Computed values

According to ωB97M-V//ωB97X-D3(BJ), the gas-phase dissociation Co(C2Me2)(CO)(NO)⁺ → Co(CO)(NO)⁺ + MeC≡CMe (C2Me2: 2-butyne) (remark: not checked against measurements; spin-contaminated) has a reaction energy for dissociation at 0 K of 1.83 eV.
According to ωB97M-V//ωB97X-D3(BJ), the gas-phase dissociation CuCl(thf)⁺ → CuCl⁺ + THF (thf: tetrahydrofuran) (remark: not checked against measurements; the double hybrid and the other functionals disagree) has a reaction energy for dissociation at 0 K of 2.97 eV.
According to ωB97M-V//ωB97X-D3(BJ), the gas-phase dissociation c-C3F6O⁻ (rearranged) → C3F5O (SMILES FC(F)(F)[C]1OC1(F)F) + F⁻ (parent molecule: hexafluoropropylene oxide) (remark: not checked against measurements) has a reaction energy for dissociation at 0 K of 3.52 eV.
At the ωB97M-V//ωB97X-D3(BJ) level, the gas-phase dissociation NFBr⁺ → NF⁺ + Br (remark: not checked against measurements) shows a reaction energy for dissociation at 0 K of 3.22 eV.
According to ωB97M-V//ωB97X-D3(BJ), the gas-phase dissociation MoCl4(OEt)⁺ → MoCl4⁺ + OEt (remark: not checked against measurements; far from the other functionals; a structure keeps a stray imaginary mode; the ion is at best metastable) has a reaction energy for dissociation at 0 K of 2.35 eV.
According to ωB97M-V//ωB97X-D3(BJ), GaF(NH₂)⁺ → NH₂⁺ + GaF (gas phase) (remark: not checked against measurements) has a reaction energy for dissociation at 0 K of 4.39 eV.
At the ωB97M-V//ωB97X-D3(BJ) level, the gas-phase dissociation MoOCl(NEtMe)⁻ → MoOCl + NEtMe⁻ (remark: not checked against measurements) shows a reaction energy for dissociation at 0 K of 4.17 eV.
At the ωB97M-V//ωB97X-D3(BJ) level, the gas-phase dissociation GeH(NH2)2⁺ → Ge(NH2)2 + H⁺ (remark: not checked against measurements) shows a reaction energy for dissociation at 0 K of 8.32 eV.
According to ωB97M-V//ωB97X-D3(BJ), the gas-phase dissociation RuCl3(NH2)⁻ → RuCl2(NH2) + Cl⁻ (remark: not checked against measurements; a ground state's spin is unsure) has a reaction energy for dissociation at 0 K of 2.42 eV.
According to ωB97M-V//ωB97X-D3(BJ), the gas-phase dissociation AsH(OMe)⁺ → AsH + OCH3⁺ (rearranged) (remark: not checked against measurements) has a reaction energy for dissociation at 0 K of 2.02 eV.
According to ωB97M-V//ωB97X-D3(BJ), the dissociation of gas-phase SiHClBrI⁺ into SiHBrI⁺ and Cl (remark: not checked against measurements) has a reaction energy for dissociation at 0 K of 2.32 eV.
At the ωB97M-V//ωB97X-D3(BJ) level, the gas-phase dissociation Zn(CH2SiMe3)Cl⁺ → ZnCl + CH2SiMe3⁺ (rearranged) (remark: not checked against measurements) shows a reaction energy for dissociation at 0 K of 0.45 eV.
At the ωB97M-V//ωB97X-D3(BJ) level, GeOI⁻(g) → GeI⁻(g) + O(g) (remark: not checked against measurements) shows a reaction energy for dissociation at 0 K of 6.19 eV.
At the ωB97M-V//ωB97X-D3(BJ) level, the gas-phase dissociation GaMe2(NHtBu)⁻ → GaMe(NHtBu)⁻ + CH3 (remark: not checked against measurements; the ion is at best metastable) shows a reaction energy for dissociation at 0 K of 1.76 eV.
According to ωB97M-V//ωB97X-D3(BJ), IrI(CO)₂⁺ → CO⁺ + IrI(CO) (gas phase) (remark: not checked against measurements; includes a large, rough spin-orbit shift; a ground state's spin is unsure) has a reaction energy for dissociation at 0 K of 7.53 eV.
According to ωB97M-V//ωB97X-D3(BJ), the dissociation of RhH(CO)⁻ into Rh(CO) and H⁻ in the gas phase (remark: not checked against measurements) has a reaction energy for dissociation at 0 K of 3.14 eV.
At the ωB97M-V//ωB97X-D3(BJ) level, bond cleavage in isolated Te(CF₃)₂⁻ giving Te(CF₃) + CF₃⁻ (remark: not checked against measurements) shows a reaction energy for dissociation at 0 K of 1.56 eV.
According to ωB97M-V//ωB97X-D3(BJ), the gas-phase dissociation CdMe⁺ → Cd⁺ + CH3 (remark: not checked against measurements) has a reaction energy for dissociation at 0 K of 2.26 eV.
According to ωB97M-V//ωB97X-D3(BJ), InHF⁻(g) → InH⁻(g) + F(g) (remark: not checked against measurements) has a reaction energy for dissociation at 0 K of 5.32 eV.
According to ωB97M-V//ωB97X-D3(BJ), the gas-phase dissociation SnF3I⁻ → SnF3⁻ + I (remark: not checked against measurements) has a reaction energy for dissociation at 0 K of 0.91 eV.
According to ωB97M-V//ωB97X-D3(BJ), the gas-phase dissociation VO(OiPr)2⁻ → VO(OiPr) + OiPr⁻ (remark: not checked against measurements) has a reaction energy for dissociation at 0 K of 3.86 eV.
According to ωB97M-V//ωB97X-D3(BJ), the gas-phase dissociation PHCl2⁻ → PCl2 + H⁻ (remark: not checked against measurements) has a reaction energy for dissociation at 0 K of 3.55 eV.
At the ωB97M-V//ωB97X-D3(BJ) level, the reaction InHCl⁺(g) → InCl(g) + H⁺(g) (remark: not checked against measurements) shows a reaction energy for dissociation at 0 K of 6.91 eV.
According to ωB97M-V//ωB97X-D3(BJ), elimination of a neutral I atom from gaseous CH₂I₂⁻ (a loosely bound anionic complex) to form CH₂I⁻ (remark: not checked against measurements) has a reaction energy for dissociation at 0 K of 2.09 eV.
At the ωB97M-V//ωB97X-D3(BJ) level, the gas-phase dissociation HfF4(SMe2)⁺ (in loosely held pieces) → HfF3(SMe2) + F⁺ (remark: not checked against measurements) shows a reaction energy for dissociation at 0 K of 15.40 eV.
At the ωB97M-V//ωB97X-D3(BJ) level, the gas-phase dissociation Pt(CO)2(CNMe)⁺ → Pt(CO)(CNMe) + CO⁺ (CNMe: methyl isocyanide) (remark: not checked against measurements) shows a reaction energy for dissociation at 0 K of 7.68 eV.
According to ωB97M-V//ωB97X-D3(BJ), the gas-phase dissociation GaMeBr⁺ → GaMe + Br⁺ (remark: not checked against measurements) has a reaction energy for dissociation at 0 K of 7.10 eV.
According to ωB97M-V//ωB97X-D3(BJ), the gas-phase dissociation GeH3(OSiMe3)⁺ → GeH2(OSiMe3) + H⁺ (remark: not checked against measurements) has a reaction energy for dissociation at 0 K of 7.89 eV.
According to ωB97M-V//ωB97X-D3(BJ), the reaction MoF₃Cl₂⁺(g) → MoF₃Cl(g) + Cl⁺(g) (remark: not checked against measurements) has a reaction energy for dissociation at 0 K of 5.56 eV.
According to ωB97M-V//ωB97X-D3(BJ), the gas-phase dissociation SrH2⁺ (rearranged) → SrH⁺ + H (remark: not checked against measurements) has a reaction energy for dissociation at 0 K of 2.18 eV.
According to ωB97M-V//ωB97X-D3(BJ), the gas-phase dissociation BMe3(AsH3)⁻ (in loosely held pieces) → BMe2(AsH3) + CH3⁻ (remark: not checked against measurements) has a reaction energy for dissociation at 0 K of 4.28 eV.
According to ωB97M-V//ωB97X-D3(BJ), the reaction HfHF₂⁺(g) → HfF₂(g) + H⁺(g) (remark: not checked against measurements; the spin-orbit correction may lower a closed shell slightly too much) has a reaction energy for dissociation at 0 K of 8.69 eV.